We ran r²SCAN, of the electrons alone, at long wavelengths on Sc2W3O12 [Pbcn] and found that its refractive index is 1.734 and its birefringence is 0.027.
We ran HSE06, on the structure from r²SCAN, of the electrons alone, at long wavelengths on RbGdHf2O6 [Cmc21] and found that its refractive index is 1.991 and its birefringence is 0.038.
When cubic BaSr3Mn4O12 (barium strontium manganese oxide) [#229] is calculated with PBEsol+U, on the structure from r²SCAN+U, of the electrons alone, at long wavelengths, the refractive index is 3.483 and the birefringence is 0.000.
We ran r²SCANh, of the electrons alone, at long wavelengths on Na3Li2Cu3Ti4O12 [C2/m] and found that its refractive index is 2.229 and its birefringence is 0.330.
We ran r²SCAN, of the electrons alone, at long wavelengths on rhombohedral PbHfO3 (lead hafnium oxide) [#161] and found that its refractive index is 2.329 and its birefringence is 0.037.
We ran HSE06, on the structure from r²SCAN, of the electrons alone, at long wavelengths on monoclinic YTiRuO6 (yttrium titanium ruthenium oxide) [#11] and found that its refractive index is 2.300 and its birefringence is 0.285.
We ran r²SCAN, of the electrons alone, at long wavelengths on monoclinic WBaO3F2 [#4] and found that its refractive index is 1.752 and its birefringence is 0.255.
We ran PBEsol, of the electrons alone, at long wavelengths on monoclinic TaOBr3 [#11] and found that its refractive index is 1.904 and its birefringence is 0.289.
When rhombohedral Nb2Ti2LaLi3O12 [#146] is calculated with HSE06, of the electrons alone, at long wavelengths, the refractive index is 2.247 and the birefringence is 0.038.
When orthorhombic NbKO2F2 [#57] is calculated with r²SCANh, of the electrons alone, at long wavelengths, the refractive index is 1.742 and the birefringence is 0.392.
We ran HSE06, on the structure from r²SCAN+U, of the electrons alone, at long wavelengths on monoclinic Bi2FeGaO6 (bismuth iron gallium oxide) [#7] and found that its refractive index is 2.396 and its birefringence is 0.098.
When orthorhombic Ba2HgB2O6 [#61] is calculated with r²SCAN0, of the electrons alone, at long wavelengths, the refractive index is 1.654 and the birefringence is 0.126.
We ran r²SCAN0, of the electrons alone, at long wavelengths on triclinic Cs2KBa2W2O12As [#2] and found that its refractive index is 1.587 and its birefringence is 0.008.
When Li3Ba2NbN4 [C2/c] is calculated with HSE06, of the electrons alone, at long wavelengths, the refractive index is 2.288 and the birefringence is 0.044.
We ran r²SCAN, of the electrons alone, at long wavelengths on Sc10TaNb9O40 [C2] and found that its refractive index is 2.271 and its birefringence is 0.071.
We ran r²SCAN, of the electrons alone, at long wavelengths on trigonal In8As2Se9 [#143] and found that its refractive index is 2.623 and its birefringence is 0.045.
When monoclinic CuTa3O8 (copper tantalum oxide) [#14] is calculated with r²SCANh, of the electrons alone, at long wavelengths, the refractive index is 2.367 and the birefringence is 0.117.
When trigonal CaLa4Ti4O15 (calcium lanthanum titanium oxide) [#165] is calculated with PBEsol, of the electrons alone, at long wavelengths, the refractive index is 2.474 and the birefringence is 0.130.
When monoclinic SnTi2Cu3Na6O12 [#12] is calculated with HSE06, on the structure from r²SCAN+U, of the electrons alone, at long wavelengths, the refractive index is 1.966 and the birefringence is 0.397.
When cubic Mn3ScO6 (manganese scandium oxide) [#206] is calculated with HSE06, on the structure from r²SCAN, of the electrons alone, at long wavelengths, the refractive index is 2.235 and the birefringence is 0.000.
We ran HSE06, on the structure from r²SCAN, of the electrons alone, at long wavelengths on monoclinic NiTaVO6 (nickel tantalum vanadium oxide) [#12] and found that its refractive index is 2.300 and its birefringence is 0.226.
When LiBa3Nb2O5(BO3)2F [Amm2] is calculated with PBEsol, of the electrons alone, at long wavelengths, the refractive index is 2.025 and the birefringence is 0.136.
We ran r²SCAN, of the electrons alone, at long wavelengths on monoclinic PHF4 [#14] and found that its refractive index is 1.382 and its birefringence is 0.017.
When LaGdO3 [Pna21] is calculated with HSE06, on the structure from r²SCAN, of the electrons alone, at long wavelengths, the refractive index is 2.017 and the birefringence is 0.052.
When Gd2O3 [C2/m] is calculated with HSE06, on the structure from r²SCAN, of the electrons alone, at long wavelengths, the refractive index is 2.017 and the birefringence is 0.050. Experimentally, Gd2O3 (Ia-3) has a refractive index of 1.96.
We ran r²SCANh, of the electrons alone, at long wavelengths on orthorhombic LuCsGeO4 [#33] and found that its refractive index is 1.626 and its birefringence is 0.012.